DFT results

double perovskite SmSr2SbO6, W_Sb defect / HSE06 (remark: 4f levels left out) / transition level above valence band (+1/0) 3.98 eV / transition level below conduction band (+1/0) 1.65 eV / transition level above valence band (0/-1) 4.52 eV / transition level below conduction band (0/-1) 1.11 eV
orthorhombic holmium ferrite(100) surface (#62), terminated by 2 O over Ho, from the bulk band edges / HSE06 (remark: 4f levels left out) / ionization energy 6.9 eV
tetragonal Sn5SrBa4O15(001) surface (#123), terminated by SnO2 over SrO and, on the other side, terminated by BaO over SnO2, BaO, SnO2, BaO, SnO2 and BaO / r2SCAN / mean surface energy 1.19 J/m² / filled surface states above valence top 0.14 eV / empty surface states below conduction bottom 0.73 eV / mean tensile surface stress averaged over directions 2.1 N/m
tetragonal GdLiCl4(101) surface (#88), terminated by Cl over Li / r2SCAN / moment within spheres of topmost atoms (Gd) 6.95 μB
2H-BaNiO3 (P63/mmc), interstitial H, in the growth that favours it most / r2SCAN with HSE06 band edges / formation energy with Fermi level at valence band top (charge 0) 1.12 eV / formation energy with Fermi level at valence band top (charge -1) 3.54 eV
monoclinic HfO2 (P21/c), Mg on Hf's site next to N on O's site / HSE06 / binding energy (positive if they attract) (Fermi level at mid-gap) -0.75 eV / binding energy (positive if they attract) (Fermi level at the conduction band's bottom) -0.75 eV / binding energy (positive if they attract) (between neutral defects) 2.74 eV
Ru0.5Ge0.5O2 (#136), randomly substituted solid solution / r2SCAN / mixing energy 25.8 meV/atom / interaction parameter 0.309 eV per shared site / net spin moment 0.00 μB/atom / density 6.60 g/cm³ / volume above Vegard's law 0.9 %
tetragonal In2CdGeAs4 (#121), Y_Cd defect, defect formation energy minimized over growth conditions / r2SCAN+rVV10 with HSE06 band edges / formation energy with Fermi level at valence band top (charge +1) 1.30 eV / formation energy with Fermi level at valence band top (charge 0) 1.76 eV